When WS2 (0001) grown on VFeSb (110) is calculated with r²SCAN+rVV10, the ideal work of separation is 0.717 J/m^2, the d_min (film–substrate) is 2.20 Å and the interface dipole (ID) is 0.529 eV.
We ran r²SCAN+rVV10 on TlF3 (010) grown on monoclinic Ga2O3 (100) and found that its ideal work of separation is 0.551 J/m^2, its d_min (film–substrate) is 1.95 Å and its interface dipole (ID) is 0.405 eV.
When Pm-3m LuMg(100) on P-6m2 WC(10-10), fit 2 is calculated with r²SCAN+rVV10, the ideal work of separation is 3.95 J/m^2, the d_min (film–substrate) is 2.19 Å and the contact potential difference V_CPD is -2.27 eV.
We ran r²SCAN+rVV10 on BaZrO3 (110) grown on Cu2SiS3 (010) and found that its ideal work of separation is 1.36 J/m^2, its d_min (film–substrate) is 1.64 Å and its interface dipole (ID) is -1.96 eV.
We ran r²SCAN+rVV10 on ScAl3 (100) grown on LuIr2 (100) and found that its ideal work of separation is 3.81 J/m^2, its d_min (film–substrate) is 2.42 Å and its contact potential difference V_CPD is -0.399 eV.
We ran r²SCAN+rVV10 on SrWO4 (001) grown on RuS2 (100) and found that its ideal work of separation is 1.33 J/m^2, its d_min (film–substrate) is 2.23 Å and its interface dipole (ID) is -0.683 eV.
We ran r²SCAN+rVV10 on Ir (001) deposited on CaWO4 (001) (remark: this method failed a lab check: a work of adhesion's change between two substrates) and found that its ideal work of separation is 0.940 J/m^2, its effective work of adhesion min(W_sep, 2γ_metal) is 0.943 J/m^2 and its θc is 137 °.
When R-3m TlErS2(0001) on P21/c La2SiO5(100) is calculated with r²SCAN+rVV10, the ideal work of separation is 0.363 J/m^2, the d_min (film–substrate) is 2.82 Å and the interface dipole (ID) is 0.997 eV.
When Im-3m K(110) on Fm-3m K2S(110), fit 2 is calculated with r²SCAN+rVV10 (remark: this method failed a lab check: work of separation), the ideal work of separation is 0.332 J/m^2.
We ran r²SCAN+rVV10 on Fm-3m Pb(100) on Fm-3m TaN(100) and found that its ideal work of separation is 1.05 J/m^2, its d_min (film–substrate) is 2.98 Å and its contact potential difference V_CPD is 0.586 eV.
When SnS2 (0001) grown on Cs2O (0001) is calculated with r²SCAN+rVV10, the ideal work of separation is 0.520 J/m^2, the d_min (film–substrate) is 3.39 Å and the interface dipole (ID) is 3.42 eV.
When La (111) deposited on Ta2C (0001) is calculated with r²SCAN+rVV10, the ideal work of separation is 2.89 J/m^2, the effective work of adhesion min(W_sep, 2γ_metal) is 1.70 J/m^2, the θc is 0 ° and the equilibrium interface separation deq is 2.81 Å.
When BaTiSi3O9 (0001) grown on TlInSe2 (110) is calculated with r²SCAN+rVV10, the ideal work of separation is 0.866 J/m^2, the d_min (film–substrate) is 2.19 Å and the interface dipole (ID) is 1.75 eV.
When Fd-3m CoCr2O4(110) on R-3m Ba3Nb2O8(01-12) is calculated with r²SCAN+rVV10, the ideal work of separation is 1.79 J/m^2, the d_min (film–substrate) is 1.97 Å and the interface dipole (ID) is 1.41 eV.
We ran r²SCAN+rVV10 on TiAl3 (112) grown on Cu (110) and found that its ideal work of separation is 3.30 J/m^2, its d_min (film–substrate) is 2.36 Å and its contact potential difference V_CPD is -0.314 eV.
When BaSrTi2O6 (100) [perovskite (110)] grown on Ba2MgWO6 (110), lattice match 2 is calculated with r²SCAN+rVV10, the ideal work of separation is 0.942 J/m^2 and the d_min (film–substrate) is 2.01 Å.
When As2Te3 (001) grown on V2O5 (001) is calculated with r²SCAN+rVV10, the ideal work of separation is 0.349 J/m^2, the d_min (film–substrate) is 2.53 Å and the interface dipole (ID) is -2.29 eV.
We ran r²SCAN+rVV10 on R-3m SnSb2Te4(0001) on Fm-3m ZrO2(111) and found that its ideal work of separation is 0.310 J/m^2, its d_min (film–substrate) is 3.29 Å and its interface dipole (ID) is -0.0418 eV.
We ran r²SCAN+rVV10 on Fe3Al (110) grown on Cr (110) and found that its ideal work of separation is 5.05 J/m^2, its d_min (film–substrate) is 2.48 Å and its contact potential difference V_CPD is -0.0598 eV.
When NbAs (103) grown on ZrGe (001) is calculated with r²SCAN+rVV10, the ideal work of separation is 1.93 J/m^2, the d_min (film–substrate) is 2.40 Å and the contact potential difference V_CPD is 1.15 eV.
When P63mc ZnO(11-20) on P42/nmc HfO2(100), fit 2 is calculated with r²SCAN+rVV10, the ideal work of separation is 1.47 J/m^2, the d_min (film–substrate) is 1.84 Å and the interface dipole (ID) is 0.954 eV.
We ran r²SCAN+rVV10 on P4/mbm Mo3B2(201) on Fm-3m NiO(100) (remark: this method failed a lab check: work of separation) and found that its ideal work of separation is 2.00 J/m^2.
We ran r²SCAN+rVV10 on Fm-3m ZrO2(111) on Fm-3m MgO(100) and found that its ideal work of separation is 0.949 J/m^2, its d_min (film–substrate) is 2.11 Å and its interface dipole (ID) is 0.932 eV.
When Mg3Sb2 (10-11) grown on TlInSe2 (100) is calculated with r²SCAN+rVV10, the ideal work of separation is 0.409 J/m^2, the d_min (film–substrate) is 2.65 Å and the interface dipole (ID) is -0.733 eV.
We ran r²SCAN+rVV10 on CuBr (110) grown on Ca3SiO (100) and found that its ideal work of separation is 1.74 J/m^2, its d_min (film–substrate) is 2.18 Å and its interface dipole (ID) is 2.70 eV.
We ran r²SCAN+rVV10 on V2MoO8 (010) grown on hexagonal MoS2 (0001) and found that its ideal work of separation is 0.273 J/m^2, its d_min (film–substrate) is 2.94 Å and its interface dipole (ID) is 1.15 eV.
We ran r²SCAN+rVV10 on BaNiO3 (11-20) grown on KBr (100) and found that its ideal work of separation is 0.637 J/m^2, its d_min (film–substrate) is 2.62 Å and its interface dipole (ID) is 0.271 eV.
When LaH2 (111) grown on RuSb2 (101) is calculated with r²SCAN+rVV10 (remark: this method failed a lab check: work of separation), the ideal work of separation is 2.05 J/m^2.
We ran r²SCAN+rVV10 on TlInSe2 (110) grown on SnSe2 (0001) and found that its ideal work of separation is 0.256 J/m^2, its d_min (film–substrate) is 3.50 Å and its interface dipole (ID) is -0.741 eV.
We ran r²SCAN+rVV10 on AgLaOS (001) grown on LaSeF (10-14), lattice match 3 and found that its ideal work of separation is 1.05 J/m^2, its d_min (film–substrate) is 2.25 Å and its interface dipole (ID) is -0.457 eV.
When Pm-3m PrCd(110) on Fd-3m YPt2(110) is calculated with r²SCAN+rVV10, the ideal work of separation is 2.91 J/m^2, the d_min (film–substrate) is 2.71 Å and the contact potential difference V_CPD is -0.898 eV.
When MoSi2 (001) grown on Cu2GeS3 (010) is calculated with r²SCAN+rVV10 (remark: this method failed a lab check: work of separation), the ideal work of separation is 1.40 J/m^2.